compound; case; method; remark; result
reaction Mo(CH2CHCH2)Cp(CO)2* + H* → MoCp(CO)2* + CH3CHCH2* on Mo(111); -; harmonic transition-state theory on r2SCAN+rVV10//rev-vdW-DF2; "the same calculation in rev-vdW-DF2 missed its lab check on barriers; the path may rise further; only an estimate, as no saddle converged"; "log10 of the forward rate constant in s⁻¹ (200 °C, per site at unit coverages) 2.4; log10 of the forward rate constant in s⁻¹ (300 °C, per site at unit coverages) 4.4; log10 of the forward rate constant in s⁻¹ (400 °C, per site at unit coverages) 5.8; log10 of the backward rate constant in s⁻¹ (300 °C, per site at unit coverages) -6.9"
CHCCHCCCHCHO + O → CHCCHCCCHCO + OH reaction with all species adsorbed on Ru(101̄1); -; harmonic transition-state theory on r2SCAN+rVV10//rev-vdW-DF2; "the same calculation in rev-vdW-DF2 missed its lab check on barriers; a lower path, on which other bonds change too, may exist; the barrier may be far too high, as the path may not begin at the reactant's lowest pose"; "log10 of the forward rate constant in s⁻¹ (200 °C, per site at unit coverages) -4.1; log10 of the forward rate constant in s⁻¹ (300 °C, per site at unit coverages) -1.2; log10 of the forward rate constant in s⁻¹ (400 °C, per site at unit coverages) 0.9; log10 of the backward rate constant in s⁻¹ (300 °C, per site at unit coverages) -2.2"
SiH₂OC(CH₃)(CHC(CH₃)(O))* → SiHOC(CH₃)(CHC(CH₃)(O))* + H* on Co/Si-terminated CoSi₂(110); -; harmonic transition-state theory on rev-vdW-DF2; this method missed its lab check on barriers; "log10 of the forward rate constant in s⁻¹ (200 °C) 11.9; log10 of the forward rate constant in s⁻¹ (300 °C) 12.2; log10 of the forward rate constant in s⁻¹ (400 °C) 12.4; log10 of the backward rate constant in s⁻¹ (300 °C, per site at unit coverages) 13.1"
dissociation of adsorbed N(CH₃)₂ into adsorbed CH₃NCH₂ and H on W(110); -; harmonic transition-state theory on optB88-vdW//rev-vdW-DF2; the same calculation in rev-vdW-DF2 missed its lab check on barriers; "log10 of the forward rate constant in s⁻¹ (200 °C) 7.8; log10 of the forward rate constant in s⁻¹ (300 °C) 8.7; log10 of the forward rate constant in s⁻¹ (400 °C) 9.3; log10 of the backward rate constant in s⁻¹ (300 °C, per site at unit coverages) 0.9"
the reaction Al(CH3)BrCl* → AlBrCl* + CH3* on Al-terminated Al3Ta(110); -; harmonic transition-state theory on r2SCAN+rVV10//rev-vdW-DF2; "the same calculation in rev-vdW-DF2 missed its lab check on barriers; the saddle has no imaginary mode on a rigid slab"; "log10 of the forward rate constant in s⁻¹ (200 °C) 4.1; log10 of the forward rate constant in s⁻¹ (300 °C) 5.5; log10 of the forward rate constant in s⁻¹ (400 °C) 6.6; log10 of the backward rate constant in s⁻¹ (300 °C, per site at unit coverages) 11.0; log10 of the reaction probability per collision from the gas (300 °C) 0.0"
reaction Rh(cod)(Cp)* → Rh(cyclo[CH2CH2CHCHCH2CHCHCH])(Cp)* + H* on Rh(111) precovered with 5.1 H per nm²; 1.57 nm² cell, cod: 1,5-cyclooctadiene; harmonic transition-state theory on r2SCAN+rVV10//rev-vdW-DF2; "the same calculation in rev-vdW-DF2 missed its lab check on clean surfaces' barriers; the slab's lower magnetic state isn't used; may be too fast, as any rise to the separated fragments isn't counted"; "log10 of the forward rate constant in s⁻¹ (200 °C) 5.6; log10 of the forward rate constant in s⁻¹ (300 °C) 7.0; log10 of the forward rate constant in s⁻¹ (400 °C) 8.0"
the reaction SiCl2SiCl3* → SiCl3* + SiCl2* on Si-terminated tetragonal MoSi2(112); -; harmonic transition-state theory on optB88-vdW//rev-vdW-DF2; "the same calculation in rev-vdW-DF2 missed its lab check on barriers; only an estimate, as no saddle converged"; "log10 of the forward rate constant in s⁻¹ (200 °C) 4.9; log10 of the forward rate constant in s⁻¹ (300 °C) 6.2; log10 of the forward rate constant in s⁻¹ (400 °C) 7.1; log10 of the backward rate constant in s⁻¹ (300 °C, per site at unit coverages) 2.6"
AlClI₃(a) → AlClI₂(a) + I(a) on NiAl(110)-Al/Ni; -; harmonic transition-state theory on r2SCAN+rVV10//rev-vdW-DF2; "the same calculation in rev-vdW-DF2 missed its lab check on barriers; an adsorbate has partly split; the saddle has no imaginary mode on a rigid slab"; "log10 of the forward rate constant in s⁻¹ (200 °C) 12.0; log10 of the forward rate constant in s⁻¹ (300 °C) 12.1; log10 of the forward rate constant in s⁻¹ (400 °C) 12.1"
SiF₂N(CH₃)₂* → SiFN(CH₃)₂* + F* on C49 TiSi₂(021) (Si-terminated, a < c < b setting); -; harmonic transition-state theory on r2SCAN+rVV10//rev-vdW-DF2; the same calculation in rev-vdW-DF2 missed its lab check on barriers; "log10 of the forward rate constant in s⁻¹ (200 °C) 6.8; log10 of the forward rate constant in s⁻¹ (300 °C) 7.9; log10 of the forward rate constant in s⁻¹ (400 °C) 8.7; log10 of the backward rate constant in s⁻¹ (300 °C, per site at unit coverages) 7.8"
dissociation of adsorbed CH₂NH₂ into adsorbed CH₂NH and H on Ir(111); -; harmonic transition-state theory on rev-vdW-DF2; this method missed its lab check on barriers; "log10 of the forward rate constant in s⁻¹ (200 °C) 1.9; log10 of the forward rate constant in s⁻¹ (300 °C) 3.9; log10 of the forward rate constant in s⁻¹ (400 °C) 5.3; log10 of the backward rate constant in s⁻¹ (300 °C, per site at unit coverages) 4.1"
the reaction CH3CCHCCH2* → CH2CCHCCH2* + H* on Al/Rh-terminated RhAl(110); -; harmonic transition-state theory on rev-vdW-DF2; this method missed its lab check on barriers; "log10 of the forward rate constant in s⁻¹ (200 °C) 9.6; log10 of the forward rate constant in s⁻¹ (300 °C) 10.1; log10 of the forward rate constant in s⁻¹ (400 °C) 10.5; log10 of the backward rate constant in s⁻¹ (300 °C, per site at unit coverages) 8.4"
bond scission of adsorbed Ti(C₂H₅)I₃ that gives TiI₃* and C₂H₅* on the Al-terminated (110) surface of Al₃Ti; -; harmonic transition-state theory on rev-vdW-DF2; "this method missed its lab check on barriers; the saddle has no imaginary mode on a rigid slab"; "log10 of the forward rate constant in s⁻¹ (200 °C) 9.4; log10 of the forward rate constant in s⁻¹ (300 °C) 10.1; log10 of the forward rate constant in s⁻¹ (400 °C) 10.6; log10 of the backward rate constant in s⁻¹ (300 °C, per site at unit coverages) 9.0"
the reaction CH2CCH* → CHCCH* + H* on Cu(111); -; harmonic transition-state theory on optB88-vdW//rev-vdW-DF2; the same calculation in rev-vdW-DF2 missed its lab check on barriers; "log10 of the forward rate constant in s⁻¹ (200 °C) -0.4; log10 of the forward rate constant in s⁻¹ (300 °C) 1.9; log10 of the forward rate constant in s⁻¹ (400 °C) 3.6; log10 of the backward rate constant in s⁻¹ (300 °C, per site at unit coverages) 6.9"
dissociation of adsorbed CoF₂ into adsorbed CoF and F on Co(0001); -; harmonic transition-state theory on rev-vdW-DF2; this method missed its lab check on barriers; "log10 of the forward rate constant in s⁻¹ (200 °C) 8.9; log10 of the forward rate constant in s⁻¹ (300 °C) 9.7; log10 of the forward rate constant in s⁻¹ (400 °C) 10.3; log10 of the backward rate constant in s⁻¹ (300 °C, per site at unit coverages) 8.9"
Nb(CH₃)₂Cl(a) → Nb(CH₃)₂(a) + Cl(a) on the Si-terminated (101̄2) face of NbSi₂; -; harmonic transition-state theory on rev-vdW-DF2; "this method missed its lab check on barriers; the surface itself rearranges"; "log10 of the forward rate constant in s⁻¹ (200 °C) 6.7; log10 of the forward rate constant in s⁻¹ (300 °C) 7.9; log10 of the forward rate constant in s⁻¹ (400 °C) 8.8"
elementary step Al(CH₃)₃* + RuF₅* → Al(CH₃)₃F* + RuF₄* on Al-terminated RuAl(100); -; harmonic transition-state theory on rev-vdW-DF2; "this method missed its lab check on barriers; a lower minimum lies just before the saddle; DFT didn't follow the whole path"; "log10 of the forward rate constant in s⁻¹ (200 °C, per site at unit coverages) 10.9; log10 of the forward rate constant in s⁻¹ (300 °C, per site at unit coverages) 11.4; log10 of the forward rate constant in s⁻¹ (400 °C, per site at unit coverages) 11.8"
surface reaction CoCl₂(ads) + H(ads) → CoCl(ads) + HCl(ads) on Al/Co-terminated CoAl(110); -; harmonic transition-state theory on r2SCAN+rVV10//rev-vdW-DF2; "the same calculation in rev-vdW-DF2 missed its lab check on barriers; the energy of spin polarization is rev-vdW-DF2's; the program warned about an electronic state; may be too high, as its change with spin is borrowed; the slab's lower magnetic state isn't used"; "log10 of the forward rate constant in s⁻¹ (200 °C, per site at unit coverages) -13.1; log10 of the forward rate constant in s⁻¹ (300 °C, per site at unit coverages) -8.3; log10 of the forward rate constant in s⁻¹ (400 °C, per site at unit coverages) -4.9; log10 of the backward rate constant in s⁻¹ (300 °C, per site at unit coverages) 6.5"
CCHNC(ads) → CHC(ads) + CN(ads) on Ni(111); -; harmonic transition-state theory on r2SCAN+rVV10//rev-vdW-DF2; the same calculation in rev-vdW-DF2 missed its lab check on barriers; "log10 of the forward rate constant in s⁻¹ (200 °C) 4.2; log10 of the forward rate constant in s⁻¹ (300 °C) 5.9; log10 of the forward rate constant in s⁻¹ (400 °C) 7.1; log10 of the backward rate constant in s⁻¹ (300 °C, per site at unit coverages) 0.9"
conversion of TaNBr₂* + H* to TaNBr* + HBr* on the N termination of ε-TaN(101̄1); -; harmonic transition-state theory on r2SCAN+rVV10//rev-vdW-DF2; "the same calculation in rev-vdW-DF2 missed its lab check on barriers; only an estimate, as no saddle converged"; "log10 of the forward rate constant in s⁻¹ (200 °C, per site at unit coverages) -16.0; log10 of the forward rate constant in s⁻¹ (300 °C, per site at unit coverages) -10.7; log10 of the forward rate constant in s⁻¹ (400 °C, per site at unit coverages) -7.0"
the reaction Al(CH3)3Cl* → Al(CH3)2Cl* + CH3* on Al/Sc-terminated Al3Sc(111); -; harmonic transition-state theory on rev-vdW-DF2; "this method missed its lab check on barriers; an adsorbate has partly split"; "log10 of the forward rate constant in s⁻¹ (200 °C) 6.7; log10 of the forward rate constant in s⁻¹ (300 °C) 7.6; log10 of the forward rate constant in s⁻¹ (400 °C) 8.2"
the reaction Ti(HCl)NCl* → TiNCl* + HCl* on N/Ti-terminated TiN(100); -; harmonic transition-state theory on RPBE//rev-vdW-DF2; "freeing the products takes more than this barrier; a reactant or product has no intact minimum"; "log10 of the forward rate constant in s⁻¹ (200 °C) 10.8; log10 of the forward rate constant in s⁻¹ (300 °C) 11.1; log10 of the forward rate constant in s⁻¹ (400 °C) 11.3"
the reaction AlH(CH3)2Br* + TiBr3* → Ti(CH3)Br3* + AlH(CH3)Br* on Al-terminated γ-TiAl(110); -; harmonic transition-state theory on r2SCAN+rVV10//rev-vdW-DF2; "the same calculation in rev-vdW-DF2 missed its lab check on barriers; a bond is so stretched that an adsorbate may be little more than its pieces; the energy of spin polarization is rev-vdW-DF2's; the path may rise further; the barrier may be far too high, as the path may not begin at the reactant's lowest pose; only an estimate, as no saddle converged; the slab's lower magnetic state isn't used"; "log10 of the forward rate constant in s⁻¹ (200 °C, per site at unit coverages) 7.6; log10 of the forward rate constant in s⁻¹ (300 °C, per site at unit coverages) 8.3; log10 of the forward rate constant in s⁻¹ (400 °C, per site at unit coverages) 8.8"
the reaction SiClI* → SiCl* + I* on Ni-terminated δ-Ni2Si(100) (axes b < a < c); -; harmonic transition-state theory on r2SCAN+rVV10//rev-vdW-DF2; "the same calculation in rev-vdW-DF2 missed its lab check on barriers; an adsorbate has partly split; the saddle has no imaginary mode on a rigid slab"; "log10 of the forward rate constant in s⁻¹ (200 °C) 7.1; log10 of the forward rate constant in s⁻¹ (300 °C) 8.1; log10 of the forward rate constant in s⁻¹ (400 °C) 8.8"